Calculated properties

When Ba2PdAuP2 (P-6m2) is calculated with r2SCAN+rVV10, the number of electrons in occupied 3p states per P atom is 4.4 and the centroid of the occupied P 3p PDOS (E_F = 0) is -2.54 eV. We ran r2SCAN shifted to the HSE06 gap on KHTeOF4 (P21) and found that its refractive index (589 nm, 20° from c) is 1.52, its refractive index for 589 nm light polarised parallel to the b-axis is 1.58 and its 589 nm refractive index along an indicatrix axis inclined at 36° to a is 1.59. We ran r2SCAN+rVV10 on Bi2AuBa5O (P4/mmm) and found that its V/N is 37.6 A^3/atom. When Cs4Re6C4N4S9 (P-1) is calculated with r2SCAN+rVV10 shifted to the HSE06 gap, the refractive index at 589 nm in a direction 23° from the b axis is 2.51, the refractive index at 589 nm nearly normal to the bc plane is 2.52 and the refractive index (589 nm, 34° from c) is 3.00. We ran DFT-r2SCAN on IrRuNiV (Pmmm) and found that its L* is 88, its colour parameter a* is -1, its yellowness (b*) is 2 and its C* value in CIELAB color space is 3. We ran r2SCAN+rVV10 on Cr4AcSe8 (R-3m) and found that its net magnetic moment μ is 0.85 μ_B/atom. When ZnSr2SbAs (P2_1/m) is calculated with r2SCAN+rVV10, the energy separation between the two highest valence bands is 0.50 eV. When LaYAgZn (P4mm) is calculated with DFT-r2SCAN, the G is 26.0 GPa, the Young's modulus of elasticity is 68.2 GPa, the Poisson ratio is 0.31, the density ρ is 6.64 g/cm3, the bulk modulus under hydrostatic loading is 59.6 GPa and the elastic anisotropy index Aᵁ is 0.46.